transition-state theory on r2SCAN+rVV10 gives the reaction O-H* + InMe3 → O-InMe2* + CH4 (InMe3 = trimethylindium) at a full inhibitor layer of butanethiol (bound by BuSH + OH* → C4H9S* + H2O; 3.3 per nm²), less one molecule per cell, on a-HfO2 (6.7 OH/nm²) (1.19 nm² slab cell, gas phase at 10 Pa) (remark: not checked against measurements; one patch of a glass that a learned potential made; with estimated vibrations) a log10 of the net turnover frequency in s⁻¹ at 150 °C, neglecting competing reactions of 2.4, a log10 of the net turnover frequency in s⁻¹ at 250 °C, neglecting competing reactions of 1.6 and a log10 of the net turnover frequency in s⁻¹ at 350 °C, neglecting competing reactions of 1.1.